First-principles data

According to ωB97X-D3(BJ), gaseous GaCl2(iPr-amd)⁻ (doublet, anion of: dichloro(N,N'-diisopropylacetamidinato)gallium) has a highest Hirshfeld spin population among the chlorine atoms of 0.13 and a Hirshfeld spin population on the N,N'-diisopropylacetamidinato ligand of 0.16.
At the PBEsol level, N at a vacancy of Si near Si on Ti's site in Ti5Si3 (pentatitanium trisilicide) [P6_3/mcm] (replacing one 4d Ti atom) (remark: not checked against measurements; probably only metastable against splitting into two defects) shows a formation energy relative to that of interstitial N next to a vacancy of Ti, vacancy on the 4d Ti site of -0.62 eV.
According to r2SCAN with half a core hole, an O atom (of a hydroxyl; neighbours Zn at 1.99 Å (which has 4 O), Zn at 2.04 Å (4 O), Zn at 2.07 Å (5 O); H at 0.999 Å; 1.0 Å from the defect) at interstitial H (charge +1; as a hydroxyl; nearest metals Zn at 2.3 Å, Zn at 2.4 Å, Zn at 2.6 Å, Zn at 2.7 Å and Zn at 2.8 Å) in amorphous ternary oxide containing indium and zinc in a mole ratio of 1 to 5 (1 eV broadening, energy scale calibrated to ZnO's measured peak) (remark: not checked against measurements; a learned potential made the glass; includes a lasting rearrangement of the glass) has an O K-edge XANES peak height (absolute cross section, peak 1 of 3) of 0.85 Mb, an O K-edge XAS peak cross-section (peak 2 of 3) of 0.81 Mb and an oxygen K-edge X-ray absorption cross section at peak 3 of 3 of 1.19 Mb.
At the HSE06 level, the Si–vacancy complex (Si_{Hf}–V_{O}) in hafnon (hafnium orthosilicate) (charge -1, spin 1/2, about C1 symmetry, nucleus: O with 2 Si at 1.66 to 1.74 Å and 1 Hf at 2.30 Å, 1.74 Å from the atom with the most spin) shows a Np↑ − Np↓ in the atom's PAW sphere of 0.031 electrons.
According to HSE06 on r2SCAN geometries, the nearest metal to an H on metal at an O vacancy holding one H (charge -1; with two electrons trapped on metals) in amorphous indium gallium zinc oxide with an atomic ratio of In:Ga:Zn = 1:2:1 (remark: such values missed their lab check, which had only other elements; a learned potential made the glass; some sites may ionize in a larger cell; most sites are probably less stable than at charge +1) has an average magnitude of C_Q = e²qQ/h for ¹¹⁵In over 4 sites where the species is In of 333 MHz, a minimum magnitude of the ¹¹⁵In quadrupolar coupling constant C_Q over 4 In sites of 196 MHz, an unsigned quadrupolar coupling C_Q of the ¹¹⁵In nucleus, greatest value among 4 sites where the species is In of 434 MHz and a 1σ spread in the magnitude of C_Q(¹¹⁵In) across 4 In sites of 100 MHz.
According to CCSD(T)//ωB97X-D3(BJ), gaseous PdCp(NH2) (name: amido(cyclopentadienyl)palladium) (remark: not checked against measurements; spin-contaminated) has a vertical ionisation energy (VIE) of 7.60 eV and an adiabatic ionization energy of 7.20 eV.
According to RPBE on rescaled r2SCAN geometries, interstitial C paired with Si substituting for Mo in Mo (molybdenum) [Im-3m] (108-site supercell, 3.54 Å apart, sharing 2 host neighbours, C beside 6 Mo) (remark: not checked against measurements; the interaction reaches far, so further shells and periodic images may matter) has an Eb (positive if bound) of 0.090 eV.
According to RPBE on rescaled r2SCAN geometries, a freestanding [100]-oriented nanowire, 1.3 nm in diameter, of HfSi2 (hafnium disilicide) [Cmcm] (30 atoms per repeat, as Hf10Si20) (remark: partly reconstructed from the ideal cut) has an electronic density of states at the Fermi energy, N(EF) of 0.479 states/(eV atom).
According to rev-vdW-DF2, the surface reaction SiCl2CH3* → CH3* + SiCl2* on the Si termination of HfSi(210) indexed with b < c < a (remark: this method missed its lab check) has a forward barrier Ea,fwd, referenced to the adsorbed reactant of 1.35 eV.
At the HSE06 level, a Ga vacancy near the interface of SiO2 on GaN(1-100) (6.2 Å into the GaN from interface 2, at a site bonded to 4 N) (remark: one site in one model; this method missed its lab check) shows a trap energy ET − EV for the 0/-1 transition, with respect to the GaN valence band of 1.41 eV, a thermodynamic transition level (0/-1), energy below the conduction band edge of GaN of 1.80 eV, a (0/-1) charge transition level above the VBM of amorphous SiO2 of 2.68 eV, an energy from the 0/-1 transition level up to the amorphous SiO2 CBM of 4.79 eV, a trap energy ET − EV for the -1/-2 transition, with respect to the GaN valence band of 1.95 eV and a thermodynamic transition level (-1/-2), energy below the conduction band edge of GaN of 1.27 eV.
At the RPBE level, Rh_5 cluster on the clean IrO2(110) surface (unreacted with the surface) (remark: the same calculation in r2SCAN+rVV10 missed its lab check; the thin slab distorts) shows an E(heaped or upright) − E(flat-lying) of -0.98 eV.
At the CCSD(T)//ωB97X-D3(BJ) level, the gas-phase dissociative electron attachment e⁻ + SnMe3(SMe) → SnMe2(SMe)⁻ + CH3 (remark: not checked against measurements) shows a thermodynamic threshold (T = 0 K) of 0.81 eV.
According to RPBE//r2SCAN+rVV10, the etch step (*N)2(*NH)Si(NH2) + H2O(g) → (*N)2(*NH)Si(OH) + NH3(g) (H2O replacing NH2) on a-Si3N4 with 4.3 NH2/nm² and 4.3 NH/nm² (at the Si that starts bonded to N at 1.71, N at 1.71, N at 1.81 and N at 1.85 Å, whose 1.71 Å bond breaks, 1.16 nm² cell) (remark: not checked against measurements; one patch of a glass that a learned potential made; one site of one small amorphous model; the surface is metastable, as it has a lower form) has an adsorption energy E_ads before reaction (negative = exothermic) of -0.23 eV.
At the rev-vdW-DF2 level, the surface reaction HCOOH* → CHOH* + O* on the (0001) face of ruthenium at an initial methylcyclopentadienyl (MeCp) coverage of 1.9 nm⁻² (1.59 nm² cell) (remark: this method missed its lab check on clean surfaces' barriers) shows a forward barrier Ea,fwd, referenced to the adsorbed reactant of 0.72 eV.
At the r2SCAN on r2SCAN+rVV10 geometries level, intact adsorbed Si2H6 on clean (001) face of HfO2 in the monoclinic phase (coverage 0.95 per nm²) (remark: the surface is metastable, as it has a lower form; at best metastable, as a reacted form is lower; a bond of the surface opens) shows a ΔVL on adsorption with respect to the adsorbate-free substrate of -0.26 eV.
According to rev-vdW-DF2, the reaction H2* → 2 H* on Si-terminated MnP-type RhSi(011) (axes b < a < c) precovered with 15.2 H per nm² (1.58 nm² cell) (remark: not checked against measurements) has an energy of reaction with all species adsorbed separately of 0.20 eV.
At the harmonic transition-state theory on optB88-vdW//rev-vdW-DF2 level, the RhCl(CO)2* + O* → RhCl(CO)* + CO2* step on the (100) surface of Rh (remark: the same calculation in rev-vdW-DF2 missed its lab check on barriers; the saddle is only one stage's, and another may be higher; a lower path, on which other bonds change too, may exist; DFT didn't follow the whole path) shows a log10 of the forward reaction rate per site in s⁻¹ at unit coverages and 200 °C of -0.9, a log10 of the forward reaction rate per site in s⁻¹ at unit coverages and 300 °C of 1.5, a log10 of the forward reaction rate per site in s⁻¹ at unit coverages and 400 °C of 3.2 and a log10 of the site-normalized backward rate constant in s⁻¹ at unit coverages, 300 °C of 6.1.
At the PBEsol level, the band of the N-H stretch of hydrogen-bonded NH2 bonded to Al (one mode per cell) at the reacting site after the step N-H* + HfCl4 → N-HfCl3* + HCl on NH2/H-terminated AlN(10-10) (one NH2 on each surface Al, one H on each surface N) (0.9 nm² cell) (remark: not checked against measurements; the product may have lower forms) shows an integrated IR absorption intensity per cell, polarised along the surface normal of 0.7 km/mol.
According to HSE06, the C_Si defect near the SiO2/4H-SiC(11-20) interface after nitridation of the SiO2 (2.3 Å into the 4H-SiC from interface 1, at a site bonded to 3 C + 1 N) (remark: one site in one model; one charge is only metastable; this method missed its lab check) has a position of the -1/-2 charge transition level relative to the valence-band maximum of 4H-SiC of 3.36 eV, an ε(-1/-2) relative to the conduction band minimum of 4H-SiC, measured downward of -0.23 eV, a (-1/-2) charge transition level above the VBM of amorphous SiO2 of 5.90 eV and an energy from the -1/-2 transition level up to the amorphous SiO2 CBM of 1.58 eV.
At the ωB97M-V//r2SCAN+rVV10 level, a neutral Pb atom on Si's site in Cl-covered Si(110) (1.25 nm² cell) (remark: r2SCAN+rVV10 missed its lab check; includes the strain of a crowded layer) shows a total-energy difference E_surface layer − E_6th layer of 0.44 eV, a ΔE_seg from layer 6 to layer 2, negative when the atom prefers layer 2 of -0.09 eV, a 6th-to-3rd-layer segregation energy, negative when segregation is favoured of -0.08 eV and a ΔE(6→4), negative when favorable of -0.05 eV.
According to LAK on r2SCAN geometries, a Ga atom (bonded to 4 O at 1.82 to 1.98 Å) in amorphous ternary oxide containing indium and gallium in a mole ratio of 1 to 2 (defect-free, quenched sample 7) (remark: such values missed their lab check; a learned potential made the glass) has a NQCC C_Q for Ga-71 of -14.8 MHz.
At the r2SCAN on r2SCAN+rVV10 geometries level, the adsorbed product of the step N2H4 → NHNH2* + H* (N2H4 dissociates at a bond to H) on clean InAs(110) surface (coverage 0.64 per nm²) (remark: the product may have lower forms) shows a ΔVL on adsorption with respect to the adsorbate-free substrate of -0.24 eV.
At the HSE06 ΔSCF on r2SCAN+rVV10 geometries level, a surface O atom (bonded to H and Zr; accepting an H bond from N, accepting an H bond from O; 0.4 Å above the adsorbate-free surface's top heavy atom) beside intact adsorbed NH3 on hydroxylated m-ZrO2(-111) at a bridging OH coverage of 4.5 nm⁻² (coverage 0.75 per nm²) (remark: its lab check passed, but had no case like this; a bond of the surface opens) shows an O 1s core ionization energy (relative to the vacuum level of the surface with no adsorbate, calibrated using one experimental peak) of 535.45 eV and an O 1s binding energy shift relative to the substrate peak of 0.82 eV.
According to optB86b-vdW on r2SCAN geometries, Rh on W's site in WC [P-6m2] (rich limits set by the pure elements or spontaneous vacancies, ignoring other compounds) (remark: not checked against measurements) has a dissolution energy of Rh from bulk Rh (W-rich) of 2.18 eV and a dissolution energy of Rh from bulk Rh (C-rich) of 1.69 eV.
According to HSE06 on r2SCAN geometries, an O atom (bonded to 1 Ga and 3 Zn; 3.90 Å from the defect) at interstitial H (charge -1; as a hydroxyl; nearest metals Ga at 2.5 Å, Zn at 2.6 Å, Zn at 2.7 Å, Ga at 2.7 Å and Ga at 3.6 Å) in amorphous Ga-Zn oxide (Ga:Zn = 1:1) (remark: such values missed their lab check; a learned potential made the glass; metals trap two of the electrons; includes a lasting rearrangement of the glass) has a ¹⁷O quadrupole coupling constant (C_Q) of 1.96 MHz.
At the r2SCAN level, Ge-site N impurity at the 30-degree Shockley partial dislocation in Ge (germanium) [Fd-3m] (Burgers vector 1/6⟨112⟩, line along ⟨110⟩, glide plane (111), core structure: glide set, with its core atoms paired along the line, one defect per 16.1 Å of line) (remark: not checked against measurements) shows a (+1/0) transition level above the bulk valence band maximum for the defect in bulk material of 0.11 eV and a (0/-1) transition level above the bulk valence band maximum for the defect in bulk material of 0.22 eV.
At the HSE06+D3(BJ)//r2SCAN+rVV10 level, a single Zn adatom on monolayer 1T-SnS2 (remark: the same calculation in r2SCAN+rVV10 missed its lab check on metal adatoms) shows an adatom adsorption energy, E_ads = E(slab+atom) − E(slab) − E(atom) of -1.115 eV.
According to PBE0-D3(BJ)/SMD//B3LYP-D4, the aqueous Si-Si bond oxidation reaction SiH(SiH3)2-SiH3 + H2O2 (cluster model of silicon) (1 further explicit water, etchant at 1 mol/L, an alternative to the lowest path found, one-step oxidation) (remark: this method missed its lab check) has a Gibbs free energy of activation ΔG‡ at 25 °C for the greatest climb from the reactants or any previously reached minimum of 144.5 kJ/mol.
According to PBEsol on rescaled r2SCAN geometries, brittle cleavage parallel to the (110) crystallographic plane of VAl3 (vanadium trialuminide) [I4/mmm] (D022 structure, cut between atomic planes 1.32 Å apart, with Al outermost on one side and V and Al on the other) (remark: not checked against measurements) has a relaxed cleavage energy (sum over both faces, 1×1 cell) of 4.18 J/m², an unrelaxed cleavage energy (total for both faces) of 4.37 J/m² and a σ_max of the rigid traction–separation curve (estimated at the r²SCAN peak position) of 28.3 GPa.
At the HSE06 level, Ru on the Li site (Ru_{Li}) in LiNbO3-type lithium tantalate (remark: less sure for a partly filled d or f shell; the host's gap is unsure) shows a trap depth Ec − Et (-/+) of 0.60 eV.
At the r2SCAN level, Fe on Si's site in ZrSiO4 [I41/amd] shows a local magnetic moment on the Fe atom in charge state +1, within its PAW sphere of 2.30 μB, a local magnetic moment on the Fe atom in charge state 0, within its PAW sphere of 3.12 μB, a local magnetic moment on the Fe atom in charge state -1, within its PAW sphere of 3.96 μB and a local magnetic moment on the Fe atom in charge state -2, within its PAW sphere of 3.47 μB.
According to r2SCAN, a vacant Ga site near the interface of an amorphous HfO2 overlayer on amorphous InGaZnO4 (1.0 Å into the amorphous InGaZnO4 from interface 1) (remark: one site in one model; the glass itself may hold the carrier; includes a wider rearrangement of the stack; an unsure charge correction; a broken-symmetry spin state; the same calculation in HSE06 missed its lab check) has a (+4/0) charge transition level above the VBM of amorphous InGaZnO4 of 0.41 eV.